Calculated properties

r2SCAN gives Zr2WNi in P4/mmm a density of electronic states at εF of 0.80 per eV per atom.
r2SCAN gives Dy5Tl3 in P6_3/mcm a density of electronic states at εF of 1.07 per eV per atom.
r2SCAN+U gives SrLa4Cr5O15 in C2/m a density of electronic states at εF of 0.50 per eV per atom.
r2SCAN gives HoS (holmium monosulfide) in Fm-3m a density of electronic states at εF of 0.42 per eV per atom.
r2SCAN predicts that NbMn2Pd8 in C2/m has a density of electronic states at εF of 0.49 per eV per atom.
r2SCAN predicts that Ti4SnC3 in P6_3/mmc has a density of electronic states at εF of 0.33 per eV per atom.
r2SCAN predicts that Th6Mn23-type Y6Fe23 in Fm-3m has a density of electronic states at εF of 0.37 per eV per atom.
r2SCAN gives Pt5Zn4In in P4/mmm a density of electronic states at εF of 0.21 per eV per atom.